{"compound": "hydroxylated (101) surface of α-cristobalite SiO₂, 4.9 OH nm⁻², all single silanols", "system": "reaction O-Zr(NMe2)3* → O-ZrH(NMe2)2* + MeN=CH2 (β-hydride elimination; following O-H* + Zr(NMe2)4 → O-Zr(NMe2)3* + HNMe2; the grafted Zr is bonded to one O and one OH of the surface), 1.63 nm² cell", "method": "r²SCAN+rVV10", "zero-point correction to the activation barrier [eV]": -0.12, "zero-point correction to the reaction energy (to the separated products) [eV]": -0.19}
{"compound": "clean (001) surface of silicon with 2×1 periodicity", "system": "reaction Si3H8(g) → Si3H7* + H* (dissociative adsorption) at neighbouring atoms of two dimers in one row (bare Si and bare Si), 2.36 nm² cell", "method": "r²SCAN+rVV10", "zero-point correction to the activation barrier (from the adsorbed state) [eV]": -0.03, "zero-point correction to the transition-state energy (relative to the separated reactants) [eV]": -0.03, "zero-point correction to the adsorption energy before reaction [eV]": 0.00}
{"compound": "dimerized Si₀.₅Ge₀.₅(100) with OH at the Si end and H at the Ge end of each dimer, on alternating sides of the row", "system": "etch step (*Ge)(*GeH)(*Si)Si(OH) + HCl(g) → (*Ge)(*GeH)SiCl(OH) + *SiH (HCl breaking the Si-Si back bond), at the Si that starts bonded to O at 1.66, Si at 2.36, Ge at 2.40 and Ge at 2.47 Å, whose 2.36 Å bond breaks, 1.22 nm² cell", "method": "r²SCAN+rVV10", "remark": "one random arrangement of the alloy", "zero-point correction to the activation barrier (from the adsorbed state) [eV]": -0.08, "zero-point correction to the transition-state energy (relative to the separated reactants) [eV]": -0.02, "zero-point correction to the adsorption energy before reaction [eV]": 0.06, "zero-point correction to the reaction energy (from the separated reactants to the product) [eV]": 0.09}
{"compound": "clean (001) surface of germanium with 2×1 periodicity", "system": "reaction GeH4(g) → GeH3* + H* (dissociative adsorption) at the two atoms of one dimer (bare Ge and bare Ge), 2.56 nm² cell", "method": "r²SCAN+rVV10", "zero-point correction to the activation barrier (from the adsorbed state) [eV]": -0.05, "zero-point correction to the transition-state energy (relative to the separated reactants) [eV]": -0.03, "zero-point correction to the adsorption energy before reaction [eV]": 0.02, "zero-point correction to the reaction energy (from the separated reactants to the product) [eV]": 0.03}